Calculations on oxygen-site fluorine (next to 2 Ti) in Ba2TiTaO6 (space group Cmmm, no. 65) (1 in 18) with SevenNet-l3i5 (machine-learned potential) yield a substitution energy of -0.21 eV. With MACE-MPA-0 (machine-learned potential), we obtain for carbon-site nitrogen (next to 3 Ta and 3 Ti) in Ta2TiC3 (space group P-3m1, no. 164) (1 in 12) a substitution energy of -1.24 eV. Calculations on nickel-site manganese (site 2 of 2) in ThNi (space group Pnma, no. 62) (1 in 16) with GGA-PBEsol yield a substitution energy of 1.09 eV. With PET-OMat-S+D3(BJ) (machine-learned potential), we obtain for sulfur-site phosphorus (site 5 of 5) in Hf3S5Se (space group P3m1, no. 156) (1 in 20) a substitution energy of 2.73 eV.